First-principles data

When strontium telluride (SrTe3) [P4/mmm] is calculated with hybrid DFT (HSE06), the calculated Eg is 0.00 eV.